formula  space group  functional  result
SmGaTe₂  R3̄m  r2SCAN+rVV10  incompressibility 34 GPa
CdBeSe₂  Pna2₁  HSE06  computed Eg 2.82 eV
Zn₁₂Ge₅O₂₁(SO₃)  P1  r2SCANh  net magnetization 0.00 μB per atom
Y₂W₂O₉  P2₁/c  r²SCAN  G 60 GPa; Young modulus 156 GPa